Formula; Case; Functional; Remark; Result
bare (110) face of molybdenum; "reaction [O]* + MoCl5 → Cl* + [O]MoCl4* at a full inhibitor layer of pivalic acid (bound by tBuCOOH → C5H9O* + O* + ½ H2; 2.6 per nm²), at a gas pressure of 10 Pa, in a 1.54 nm² simulation cell"; transition-state theory on r²SCAN+rVV10; "not checked against measurements; from a constrained structure, not a true saddle; the adsorbed precursor is ionized, so this holds only at about one per cell; the rate leaves out the wait in a deeper state, so may be far too fast; the top may be a constrained point on the way into the layer; with estimated vibrations"; "lg(A/s⁻¹) for the forward reaction of the adsorbed reactant, T = 400 °C 12.4; log10 of the first-order rate constant for reaction of the adsorbed species, in s⁻¹, at 400 °C 10.5"
amorphous InGaO_x (In/Ga = 1/5); Ga atom (bonded to 4 O at 1.86 to 1.91 Å), pristine, quenched model 1; HSE06 on r²SCAN geometries; "such values missed their lab check; a learned potential made the glass"; ⁷¹Ga quadrupolar coupling constant C_Q 12.7 MHz
gaseous Zr(vinyl)(OMe)3⁻; doublet, anion of: trimethoxo(vinyl)zirconium; ωB97X-D3(BJ); the ion is at best metastable; "net Hirshfeld charge on the Zr atom 0.53 e; Hirshfeld charge on the vinyl group -0.44 e; minimum Hirshfeld fragment charge q(OMe) of one methoxo ligand -0.37 e; maximum Hirshfeld group charge q(OMe) of an individual methoxo ligand -0.35 e; integrated spin density on the Zr atom (Hirshfeld partitioning) 0.79; Hirshfeld ρ_spin(vinyl) 0.09"
isolated neutral He–Ni atom pair; most stable electronic state found, E = 0 for the dissociated atoms; scalar-relativistic r²SCAN; not checked against measurements; "pair interaction energy at an interatomic distance of 0.25 Å 762.9 eV; pair interaction energy at an interatomic distance of 0.3 Å 490.8 eV; pair interaction energy at an interatomic distance of 0.35 Å 327.5 eV; pair interaction energy at an interatomic distance of 0.4 Å 226.1 eV; pair interaction energy at an interatomic distance of 0.45 Å 160.9 eV; pair interaction energy at an interatomic distance of 0.5 Å 117.5 eV"
gaseous AlCl3(AsH3)⁺; doublet, in loosely held pieces, cation of: (arsine)trichloroaluminium; ωB97X-D3(BJ); DFT may falsely share the charge between the ion's pieces; "zero-point energy EZP 0.794 eV; lowest normal-mode frequency (harmonic) 32 1/cm; highest normal-mode frequency (harmonic) 2405 1/cm"
perovskite SrTiO3 with 1 Sr replaced by La and 1 Ti by Al in a supercell of 4 formula units; lowest arrangement found, (001) film clamped to the lattice of SrMoO3, space group P1, pseudocubic axes a ≤ b; LDA; "the same calculation in r2SCAN+rVV10 missed its lab check; for one orientation of the dopants; the cell is polar, so this may be a frozen ferroelectric's response; r2SCAN+rVV10 missed a lab check of how strain shifts anatase's soft mode; omits the quantum motion that keeps real SrTiO3 non-polar"; "frequency of the a-polarised soft phonon 87 1/cm; frequency of the soft mode polarized along b 36 1/cm; soft-mode frequency along the c axis 139 1/cm; soft-mode share of the a-axis lattice permittivity 0.31; fractional soft-mode contribution to ε_ion along b 0.38; proportion of the ionic dielectric response along c arising from the soft phonon 0.17"
surface step Rh(CH3C(O)CHC(CH2)O)(CO)2* → Rh(CO)2* + CH3C(O)CHC(CH2)O* on the Rh(111) surface; -; optB88-vdW//rev-vdW-DF2; this method puts whole depositions too far uphill; ΔE of reaction with adsorbates at infinite separation 0.47 eV
gas-phase dissociative ionization e⁻ + InH2(tBu) → InH(tBu)⁺ + H + 2 e⁻; -; B2GP-PLYP-D3(BJ)//ωB97X-D3(BJ); not checked against measurements; thermochemical reaction threshold ΔE(0 K) 8.80 eV